DFT results

Task: estimate the rev-vdW-DF2 result for SiH$_{3}$SiH(ads) on CoSi$_{2}$(111) with Si termination.
Answer: net Bader charge on the adsorbate 0.15 e, work function change on adsorption (one adsorbate per 1.12 nm²) -0.24 eV and highest harmonic wavenumber of the adsorbate 2161 cm-1

Q: What does r²SCAN+rVV10 give for RuCp2 adsorbed on amorphous HfO2 with 6.7 OH per nm² (non-dissociative adsorption, θ = 0.84 nm⁻²) (remark: one small patch, and a learned potential made the glass)?
A: The net Bader charge on the adsorbate is 0.02 e and the vacuum level shift on adsorption is -0.09 eV.

Q: What does r²SCAN+rVV10 give for CF2 adsorbed on Si0.5Ge0.5(100), with OH on each dimer's Si and H on its Ge, on alternate sides of the row (coverage 0.82 per nm², intact) (remark: one random arrangement of the alloy; at best metastable, as a reacted form is lower in r2SCAN+rVV10)?
A: The net Bader charge on the adsorbate is -0.33 e and the vacuum level shift on adsorption is 0.58 eV.

Q: What does r²SCAN+rVV10 give for WF$_{6}$ on the bare cobalt (0001) surface (non-dissociative adsorption, θ = 1.19 nm⁻²) (remark: partly dissociated, with a bond stretched by over 18%)?
A: The net Bader charge on the adsorbate is -1.31 e, the work function change on adsorption is 0.79 eV and the magnitude of the adsorbate's Hirshfeld spin moment is 0.54 μB.

Task: estimate the rev-vdW-DF2 result for adsorbed atomic O on (0001)-oriented ruthenium precovered with 1.3 × 10¹⁴ EtCp ligands/cm² (1.59 nm² of surface per periodic cell).
Answer: net Bader charge on the adsorbate -0.88 e, work function change on adsorption -0.01 eV and highest harmonic wavenumber of the adsorbate 468 cm-1

Task: estimate the rev-vdW-DF2 result for Ir(EtCp)(cod) adsorbed on Ir(111) precovered with 5.6 NH per nm² (1.61 nm² cell, cod: 1,5-cyclooctadiene) (remark: the layer has a lower arrangement that the search missed; the search may have missed a lower arrangement of the layer).
Answer: net Bader charge on the adsorbate -0.03 e, work function change on adsorption -0.03 eV and highest harmonic wavenumber of the adsorbate 3141 cm-1

Q: What does rev-vdW-DF2 give for CH on the (111) surface of rhodium precovered with 4.0 CHC species per nm² (1.01 nm² of surface per periodic cell) (remark: the surface itself rearranges)?
A: The net Bader charge on the adsorbate is -0.27 e, the work function change on adsorption is -0.08 eV and the highest harmonic wavenumber of the adsorbate is 2954 cm-1.

Task: estimate the r²SCAN+rVV10 result for HNMe2 adsorbed on bare AlN(10-10) (coverage 1.08 per nm², intact).
Answer: net Bader charge on the adsorbate -0.06 e and vacuum level shift on adsorption -0.98 eV

Task: estimate the r²SCAN+rVV10 result for CF2 adsorbed on amorphous Al2O3 with 7.2 F per nm² (coverage 0.90 per nm², intact) (remark: one small patch, and a learned potential made the glass; the surface is metastable, as it has a lower form; at best metastable, as a reacted form is lower in r2SCAN+rVV10).
Answer: net Bader charge on the adsorbate 0.01 e and vacuum level shift on adsorption -0.66 eV

Q: What does r²SCAN+rVV10 give for dicobalt hexacarbonyl tert-butylacetylene adsorbed on a free monolayer of MoS2 (non-dissociative adsorption, θ = 0.72 nm⁻²)?
A: The net Bader charge on the adsorbate is -0.03 e and the vacuum level shift on adsorption is 0.19 eV.

Q: What does r²SCAN+rVV10 give for aniline adsorbed on fluorinated monoclinic ZrO2(-111), with 18.0 F per nm² (non-dissociative adsorption, θ = 0.75 nm⁻²) (remark: the surface is metastable, as it has a lower form; a bond of the surface opens)?
A: The net Bader charge on the adsorbate is 0.17 e and the vacuum level shift on adsorption is -0.67 eV.

Task: estimate the r²SCAN+rVV10 result for tBuOH adsorbed on bare cubic TaN(100), distorted (non-dissociative adsorption, θ = 0.65 nm⁻²) (remark: the thin slab distorts; the surface is metastable, as it has a lower form).
Answer: net Bader charge on the adsorbate -0.02 e and work function change on adsorption -0.69 eV

Q: What does r²SCAN+rVV10 give for HfCp(NMe2)3 adsorbed on fluorinated β-Ga2O3(010), with 2.9 terminal F and 8.7 bridging F per nm² (non-dissociative adsorption, θ = 0.73 nm⁻²) (remark: the surface is metastable, as it has a lower form)?
A: The net Bader charge on the adsorbate is 0.50 e and the vacuum level shift on adsorption is -1.79 eV.

Q: What does r²SCAN+rVV10 give for BuSH adsorbed on amorphous Si3N4 with 4.3 NH2 and 4.3 NH per nm² (non-dissociative adsorption, θ = 0.86 nm⁻²) (remark: one small patch, and a learned potential made the glass; the surface is metastable, as it has a lower form)?
A: The net Bader charge on the adsorbate is -0.04 e and the vacuum level shift on adsorption is 0.24 eV.

Task: estimate the rev-vdW-DF2 result for Ti(N(CH3)2)Cl adsorbed on Al-terminated γ-TiAl(110).
Answer: net Bader charge on the adsorbate -0.48 e, work function change on adsorption (one adsorbate per 1.37 nm²) -0.33 eV and highest harmonic wavenumber of the adsorbate 2992 cm-1

Task: estimate the rev-vdW-DF2 result for Al(C$_{2}$H$_{5}$)$_{3}$I adspecies on the Al termination of CuAl$_{2}$(001) (theta phase).
Answer: net Bader charge on the adsorbate -0.84 e, work function change on adsorption (one adsorbate per 1.46 nm²) 0.25 eV and highest harmonic wavenumber of the adsorbate 2991 cm-1